{"compound": "near-interfacial V_Si center in a HfO2-on-Si(001) stack", "system": "3.0 Å into the Si from interface 2, the lower (001) face of Si against HfO2, at a site bonded to 4 Si, Fermi level at the VBM of Si, against Si", "method": "HSE06", "remark": "one site in one model; not checked against measurements", "formation energy (charge -1) [eV]": 4.44, "formation energy (charge -2) [eV]": 5.70}
{"compound": "F on O's site in amorphous Ga-Zn oxide (Ga:Zn = 5:1)", "system": "mean over 3 sites with 3 Ga around the defect's anion, Fermi level at the conduction band minimum, against ½F2 and ½O2", "method": "HSE06", "remark": "a learned potential made the glass; not checked against measurements", "formation energy (charge +1) [eV]": 0.36}
{"compound": "β-silicon carbide", "system": "gold-on-silicon substitution (Au_Si), 3C polytype, charge 0, spin 3/2, about Td symmetry, nucleus: Si with 4 C at 1.89 Å, 5.34 Å from the atom with the most spin, mean of 12 alike", "method": "DD-PBE0 on HSE06 geometries", "remark": "the isotropic part lacks core polarization", "isotropic ²⁹Si hyperfine coupling a [MHz]": 0.45, "axial ²⁹Si hyperfine coupling b (A∥ = a + 2b) [MHz]": -0.04}
{"compound": "single Cu adatom on Ta(110) with Mg in a quarter of its top layer", "method": "RPBE", "remark": "not checked against measurements; the added element's arrangement is assumed", "barrier for exchange with a surface atom [eV]": 1.003}
{"compound": "zinc-blende GaP", "space_group": "F-43m", "system": "Sb migration by the interstitial mechanism, path: the lowest for long-range travel, charge +1", "method": "r2SCAN", "remark": "a rival form or path lies close; not checked against measurements", "migration barrier at a hydrostatic volume change of -1.5% [eV]": 1.231, "migration barrier at a hydrostatic volume change of +1.5% [eV]": 1.290, "migration barrier at -2% biaxial strain in the (001) plane in the most favourable orientation [eV]": 1.407, "migration barrier at +2% biaxial strain in the (001) plane in the most favourable orientation [eV]": 1.423, "migration barrier at -1% strain under uniaxial stress along [110] in the most favourable orientation [eV]": 1.255, "migration barrier at +1% strain under uniaxial stress along [110] in the most favourable orientation [eV]": 1.278}
{"compound": "interstitial Ag near the interface of amorphous Al2O3 on amorphous InGaZn4O7", "system": "0.1 Å into the amorphous InGaZn4O7 from interface 1, bonded to 4 O at charge +3, bonded to 4 O + 1 Zn at charge +1", "method": "TASK", "remark": "one site in one model; one charge is only metastable; the glass itself may hold the carrier; not converged with the cell's size; its depth differs with its charge", "transition level above valence band of amorphous InGaZn4O7 (+3/+2) [eV]": -0.24}
{"compound": "gaseous Sc(OH)(OiPr)2", "system": "name: hydroxodiisopropoxoscandium", "method": "ωB97M-V without VV10//ωB97X-D3(BJ)", "dipole moment [D]": 0.35}
{"compound": "ClF3 adsorbed on GaN(0001) with OH on 3/4 of the top Ga atoms and H2O on the remaining 1/4", "system": "0.95 intact molecules per nm²", "method": "rev-vdW-DF2//r²SCAN+rVV10", "remark": "not checked against measurements; the slab has an unscreened polarization field; the surface is metastable, as it has a lower form; at best metastable, as a reacted form is lower in r2SCAN+rVV10", "adsorption energy (negative if bound) [eV]": -0.94}
{"compound": "rhodium", "space_group": "Fm-3m", "system": "atomic hydrogen adsorbed on the (111) surface, vicinal (332) face without reconstruction, 12.3 Å terraces separated by close-packed B ledges (triangular microfacets), one H per 8.0 Å of ledge, occupying an hcp hollow at the centre of the terrace and bonding to 3 terrace Rh", "method": "PBEsol", "remark": "not checked against measurements", "energy relative to its best terrace site [eV]": 0.02}
{"compound": "Sn at the Σ11 (113)[1-10] symmetric tilt grain boundary in bcc Mo", "system": "substituting for Mo, 3.04 solute atoms per nm²", "method": "LAK + Landauer transport", "remark": "the same calculation in r2SCAN missed its lab check on pure metals' clean boundaries; may not be converged", "specific resistance added to the clean boundary's [fΩ m²]": 0.161, "specific resistance [fΩ m²]": 1.07, "mean electron reflection probability [%]": 55.7, "Landauer conductance per area [×10¹⁵ S/m²]": 0.5204}
{"compound": "amorphous In-Ga-Zn oxide (In:Ga:Zn = 2:1:3)", "system": "Zn atom (bonded to 4 O; 3.96 Å from the defect) at an O vacancy (charge 0; the missing O was bonded to 2 In, 1 Ga and 1 Zn; nearest metals In at 1.7 Å, Zn at 1.9 Å, Ga at 2.1 Å, In at 2.7 Å and Zn at 3.7 Å)", "method": "r2SCAN", "remark": "not checked against measurements; a learned potential made the glass; with the core hole its sign may differ", "initial-state Zn 1s binding-energy shift (relative to its element's mean in the defect-free film) [eV]": 0.28, "initial-state Zn 1s binding-energy shift (relative to the same atom without the defect) [eV]": 0.09}
{"compound": "Si-Br scission by HF2⁻ (aq., Si(SiH3)3-Br cluster for post-halogen-etch Si)", "system": "without additional explicit water molecules, etchant 1 mol L⁻¹, associative route", "method": "PBE0-D3(BJ)/SMD//B3LYP-D4", "remark": "this method missed its lab check; with so few waters the separated reactants lie too high, so the etchant seems too reactive", "Gibbs energy of the intermediate relative to the separated reactants (adduct, 25 °C) [kJ/mol]": -17.7, "Gibbs energy of the product complex relative to the separated reactants (25 °C) [kJ/mol]": -30.1}
{"compound": "a-InGaO (In:Ga = 1:2)", "system": "In atom (bonded to 7 O; to 5 O without the defect; 2.57 Å from the defect) at interstitial H (charge +1; as a hydroxyl; nearest metals Ga at 2.4 Å, In at 2.6 Å, In at 2.7 Å, In at 2.9 Å and Ga at 3.1 Å)", "method": "LAK on r²SCAN geometries", "remark": "such values missed their lab check, which had only other elements; a learned potential made the glass", "quadrupole coupling C_Q of ¹¹⁵In [MHz]": 163}
{"compound": "interstitial oxygen near the 4H-SiC(1-100)/SiO2 interface", "system": "4.7 Å into the amorphous SiO2 from interface 2, bonded to 1 O + 1 Si at charge 0, bonded to 2 Si at charge -2, Fermi level at the VBM of 4H-SiC, against O2 molecules", "method": "HISS", "remark": "one site in one model; not checked against measurements", "formation energy (charge 0) [eV]": 1.48, "formation energy (charge -1) [eV]": 3.15, "formation energy (charge -2) [eV]": 4.88}
{"compound": "Ba/Nb co-substituted Pca2₁ ZrO2 (Ba on 6.25% of cation sites, Nb on 12.5% of cation sites)", "system": "σ = 0, single SQS configuration, Zr26Nb4Ba2O64", "method": "LDA", "remark": "not checked against measurements", "lattice constant a [Å]": 5.243, "lattice constant b [Å]": 5.051, "lattice constant c [Å]": 5.049}
{"compound": "a-InGaO (In:Ga = 1:1)", "system": "Ga atom (bonded to 4 O at 1.82 to 1.93 Å), non-defective cell, melt-quench realization 6", "method": "r²SCAN with semicore states", "remark": "such values missed their lab check; a learned potential made the glass", "quadrupole coupling C_Q of ⁷¹Ga [MHz]": 20.7}